Crystal  Symmetry  Functional  Result
NiNb2  I4/mcm  HSE12  C33 357.0 GPa; C44 73.09 GPa; Poisson's ratio from the Hill-averaged bulk and shear moduli 0.377; longitudinal sound velocity v_l (polycrystalline) 5.738 km/s; isotropic aggregate V_S 2.546 km/s; Debye temperature derived from elastic moduli 344.0 K
Ag8TeF6  R-3  DFT (PBEsol)  C33 135.1 GPa; C44 21.69 GPa; Poisson's ratio from the Hill-averaged bulk and shear moduli 0.397; longitudinal sound velocity v_l (polycrystalline) 3.046 km/s; isotropic aggregate V_S 1.259 km/s; Debye temperature derived from elastic moduli 170.3 K
BaZnAl3  I4mm  HSE06 hybrid DFT  C33 92.40 GPa; C44 54.32 GPa; Poisson's ratio from the Hill-averaged bulk and shear moduli 0.183; longitudinal sound velocity v_l (polycrystalline) 5.178 km/s; isotropic aggregate V_S 3.226 km/s; Debye temperature derived from elastic moduli 373.2 K
BaCaOS  P63mc  DFT (PBEsol)  C33 65.46 GPa; C44 24.22 GPa; Poisson's ratio from the Hill-averaged bulk and shear moduli 0.340; longitudinal sound velocity v_l (polycrystalline) 4.572 km/s; isotropic aggregate V_S 2.253 km/s; Debye temperature derived from elastic moduli 257.1 K
BaLa2Se3  P-3m1  DFT (PBEsol)  C33 90.88 GPa; C44 51.53 GPa; Poisson's ratio from the Hill-averaged bulk and shear moduli 0.283; longitudinal sound velocity v_l (polycrystalline) 4.130 km/s; isotropic aggregate V_S 2.270 km/s; Debye temperature derived from elastic moduli 244.1 K
V2TiC2  R-3m  HSE06 hybrid DFT  C33 529.5 GPa; C44 123.8 GPa; Poisson's ratio from the Hill-averaged bulk and shear moduli 0.247; longitudinal sound velocity v_l (polycrystalline) 9.174 km/s; isotropic aggregate V_S 5.316 km/s; Debye temperature derived from elastic moduli 806.7 K
Sc2SbBi  P6_3/mmc  DFT (PBEsol)  C33 106.0 GPa; C44 58.48 GPa; Poisson's ratio from the Hill-averaged bulk and shear moduli 0.279; longitudinal sound velocity v_l (polycrystalline) 4.107 km/s; isotropic aggregate V_S 2.276 km/s; Debye temperature derived from elastic moduli 256.2 K
Ti2TaS5Se  P3m1  r2SCAN+D3(BJ)  C33 43.63 GPa; C44 10.05 GPa; Poisson's ratio from the Hill-averaged bulk and shear moduli 0.257
MoZn3N4  I-42m  DFT (PBEsol)  C33 210.9 GPa; C44 78.76 GPa; Poisson's ratio from the Hill-averaged bulk and shear moduli 0.333; longitudinal sound velocity v_l (polycrystalline) 6.307 km/s; isotropic aggregate V_S 3.159 km/s; Debye temperature derived from elastic moduli 462.1 K
AlHf2N MAX phase  -  DFT (PBEsol)  C33 273.8 GPa; C44 130.0 GPa; Poisson's ratio from the Hill-averaged bulk and shear moduli 0.216; longitudinal sound velocity v_l (polycrystalline) 5.442 km/s; isotropic aggregate V_S 3.276 km/s; Debye temperature derived from elastic moduli 433.4 K
InGaNBi  P3m1  HSE12s  C33 53.33 GPa; C44 2.81 GPa; Poisson's ratio from the Hill-averaged bulk and shear moduli 0.327
SrMgZnGa2  I-4m2  DFT (PBEsol)  C33 90.32 GPa; C44 39.85 GPa; orientationally averaged unscreened plasma frequency 5.418 eV; ħω_p,ab 4.879 eV; intraband plasma energy for polarisation parallel to the c axis 6.361 eV; product of resistivity and electron mean free path, averaged over directions 14.03 10⁻¹⁶ Ω m²
CdPb2STe2  P-3m1  DFT (PBEsol)  C33 71.04 GPa; C44 25.30 GPa; Poisson's ratio from the Hill-averaged bulk and shear moduli 0.324; longitudinal sound velocity v_l (polycrystalline) 3.220 km/s; isotropic aggregate V_S 1.641 km/s; Debye temperature derived from elastic moduli 179.2 K
TiP2O6F2  P-3  DFT-LDA  C33 54.52 GPa; C44 25.68 GPa; Poisson's ratio from the Hill-averaged bulk and shear moduli 0.220
YMn2Cu  R3m  DFT (PBEsol)  C33 162.9 GPa; C44 40.92 GPa; Poisson's ratio from the Hill-averaged bulk and shear moduli 0.317; longitudinal sound velocity v_l (polycrystalline) 5.328 km/s; isotropic aggregate V_S 2.761 km/s; Debye temperature derived from elastic moduli 364.8 K
Rb2Mg2AsSb  P4mm  N12  C33 22.83 GPa; C44 10.33 GPa; Poisson's ratio from the Hill-averaged bulk and shear moduli 0.199; longitudinal sound velocity v_l (polycrystalline) 3.230 km/s; isotropic aggregate V_S 1.980 km/s; Debye temperature derived from elastic moduli 207.7 K
InTiSb  P4/nmm  DFT (PBEsol)  C33 148.3 GPa; C44 27.94 GPa; orientationally averaged unscreened plasma frequency 4.384 eV; ħω_p,ab 4.597 eV; intraband plasma energy for polarisation parallel to the c axis 3.925 eV; product of resistivity and electron mean free path, averaged over directions 11.15 10⁻¹⁶ Ω m²
Nb2TiB6  R-3m  HSE06 hybrid DFT  C33 503.1 GPa; C44 266.4 GPa; Poisson's ratio from the Hill-averaged bulk and shear moduli 0.167; longitudinal sound velocity v_l (polycrystalline) 10.15 km/s; isotropic aggregate V_S 6.417 km/s; Debye temperature derived from elastic moduli 1015 K
ZrSnSe3Te  P3m1  rVV10  C33 38.29 GPa; C44 8.79 GPa; Poisson's ratio from the Hill-averaged bulk and shear moduli 0.280
Ir3Hf2Sc  P4/mmm  HSE06 hybrid DFT  C33 315.4 GPa; C44 91.31 GPa; Poisson's ratio from the Hill-averaged bulk and shear moduli 0.295; longitudinal sound velocity v_l (polycrystalline) 4.499 km/s; isotropic aggregate V_S 2.427 km/s; Debye temperature derived from elastic moduli 313.1 K
GeSi5C5Sn  P3m1  DFT (PBEsol)  C33 370.7 GPa; C44 42.49 GPa; Poisson's ratio from the Hill-averaged bulk and shear moduli 0.301; empirically estimated Vickers hardness 11.37 GPa; longitudinal sound velocity v_l (polycrystalline) 7.814 km/s; isotropic aggregate V_S 4.169 km/s
AlHgSbTe  R3m  DFT (PBEsol)  C33 89.83 GPa; C44 18.77 GPa; Poisson's ratio from the Hill-averaged bulk and shear moduli 0.310; longitudinal sound velocity v_l (polycrystalline) 3.460 km/s; isotropic aggregate V_S 1.815 km/s; Debye temperature derived from elastic moduli 191.2 K
HgCd2S2Se  I-4m2  DFT-LDA  C33 76.29 GPa; C44 24.21 GPa; Poisson's ratio from the Hill-averaged bulk and shear moduli 0.383; longitudinal sound velocity v_l (polycrystalline) 3.735 km/s; isotropic aggregate V_S 1.628 km/s; Debye temperature derived from elastic moduli 186.9 K
Sc5InN6  P-3m1  DFT (PBEsol)  C33 411.8 GPa; C44 126.7 GPa; Poisson's ratio from the Hill-averaged bulk and shear moduli 0.220; longitudinal sound velocity v_l (polycrystalline) 8.814 km/s; isotropic aggregate V_S 5.280 km/s; Debye temperature derived from elastic moduli 772.3 K